Simulation summary

According to EV93, a (001) film of FeNi2 (about 9 Å thick) has a near-Fermi-level density of states (DOS, window half-width ≈ 0.2 eV) of 0.867 states/eV per atom, a DOS spin polarization near EF of -62.50 % and a largest on-site spin moment of 3.040 μ_B. At the PBEsol level, Ta3Ru4Al(110) in P4/mmm (t_film = 4.3 Å) shows a near-Fermi-level density of states (DOS, window half-width ≈ 0.2 eV) of 0.724 states/eV per atom. At the HSE06 level, Fe3PtNi2(110) in P4/mmm (t_film = 7.3 Å) shows a near-Fermi-level density of states (DOS, window half-width ≈ 0.2 eV) of 0.288 states/eV per atom and a largest on-site spin moment of 3.473 μ_B. At the PBEsol level, Y5S6(010) in C2/m (t_film = 5.8 Å) (remark: doubtful: the average over energy may be far from the value at the Fermi level itself, and can even change the other way) shows a near-Fermi-level density of states (DOS, window half-width ≈ 0.2 eV) of 0.401 states/eV per atom. According to r2SCAN, the (110) surface of Ti3W2Zn in P4/mmm (6.7 Å film) has a near-Fermi-level density of states (DOS, window half-width ≈ 0.2 eV) of 1.230 states/eV per atom. According to HISS, La8Al2Ge(001) in C2/m (t_film = 20.1 Å) has a near-Fermi-level density of states (DOS, window half-width ≈ 0.2 eV) of 0.678 states/eV per atom. According to HISS, Co2NiAl3(11-20) in P3m1 (t_film = 8.1 Å) has a near-Fermi-level density of states (DOS, window half-width ≈ 0.2 eV) of 0.270 states/eV per atom, a DOS spin polarization near EF of 24.96 % and a largest on-site spin moment of 1.945 μ_B. According to HSE06, Mg3Au2In(101) in P4/mmm (t_film = 9.5 Å) (remark: doubtful) has a near-Fermi-level density of states (DOS, window half-width ≈ 0.2 eV) of 0.290 states/eV per atom. According to r2SCAN, BaLa2Pt(11-20) in R-3m (t_film = 6.3 Å) has a near-Fermi-level density of states (DOS, window half-width ≈ 0.2 eV) of 1.847 states/eV per atom. At the PBEsol level, La3RuTe(010) in C2/m (t_film = 6.5 Å) shows a near-Fermi-level density of states (DOS, window half-width ≈ 0.2 eV) of 0.983 states/eV per atom. According to HSEsol, Ag4Zn(100) in C2/m (t_film = 9.5 Å) has a near-Fermi-level density of states (DOS, window half-width ≈ 0.2 eV) of 0.249 states/eV per atom. At the r2SCAN level, a (11-20) film of Pt7Ni2 (about 7 Å thick ({211} on the underlying cubic axes), with Pd for the outermost Pt) shows a near-Fermi-level density of states (DOS, window half-width ≈ 0.2 eV) of 1.000 states/eV per atom, a DOS spin polarization near EF of -32.65 % and a largest on-site spin moment of 1.289 μ_B. At the r2SCAN level, Ta4Mo(100) in I4/m (t_film = 18.2 Å) shows a near-Fermi-level density of states (DOS, window half-width ≈ 0.2 eV) of 0.954 states/eV per atom. At the PBEsol level, VMnRuZn in F-43m (remark: doubtful) shows a near-Fermi-level density of states (DOS, window half-width ≈ 0.2 eV) of 0.777 states/eV per atom, a mean Fermi velocity ⟨vF⟩ of 2.090 10⁵ m/s, a DOS spin polarization near EF of -81.89 %, a GH of 76.89 GPa, a Young's modulus (Voigt–Reuss–Hill average) of 204.9 GPa and an elastic constant C11 of 260.5 GPa. According to vdW-DF-C09, NiPtBi2(11-20) in P-3m1 (t_film = 10.7 Å) has a near-Fermi-level density of states (DOS, window half-width ≈ 0.2 eV) of 0.594 states/eV per atom. At the rev-vdW-DF2 level, the (010) surface of HfPd6Zn5 in Cmmm (6.0 Å film) shows a near-Fermi-level density of states (DOS, window half-width ≈ 0.2 eV) of 0.624 states/eV per atom. According to optPBE-vdW, the (001) surface of HfTiGe in I4/mmm (7.4 Å film) has a near-Fermi-level density of states (DOS, window half-width ≈ 0.2 eV) of 1.104 states/eV per atom. According to HSE12s, the (101) surface of Nb2Si in I4/mcm (3.9 Å film) has a near-Fermi-level density of states (DOS, window half-width ≈ 0.2 eV) of 0.678 states/eV per atom. At the TASK level, the (0001) surface of Co in P6/mmm (10.4 Å film) shows a near-Fermi-level density of states (DOS, window half-width ≈ 0.2 eV) of 0.691 states/eV per atom, a DOS spin polarization near EF of -60.36 % and a largest on-site spin moment of 2.150 μ_B. According to EV93, Sc2RuBi(110) in P4/mmm (t_film = 6.9 Å) (remark: doubtful) has a near-Fermi-level density of states (DOS, window half-width ≈ 0.2 eV) of 0.755 states/eV per atom. At the PBEsol level, MgZn2(001) in C2/c (t_film = 4.8 Å) shows a near-Fermi-level density of states (DOS, window half-width ≈ 0.2 eV) of 0.450 states/eV per atom. According to r2SCAN+SOC, Y6PtZn5(010) in Cmmm (t_film = 22.3 Å) has a near-Fermi-level density of states (DOS, window half-width ≈ 0.2 eV) of 0.687 states/eV per atom. According to r2SCAN, Y3PTe2(10-10) in P-3m1 (t_film = 7.1 Å) has a near-Fermi-level density of states (DOS, window half-width ≈ 0.2 eV) of 0.666 states/eV per atom. At the r2SCAN level, SrCuCrAs2(100) in I-4m2 (t_film = 4.0 Å) shows a near-Fermi-level density of states (DOS, window half-width ≈ 0.2 eV) of 0.216 states/eV per atom, a DOS spin polarization near EF of 100 % and a largest on-site spin moment of 3.308 μ_B.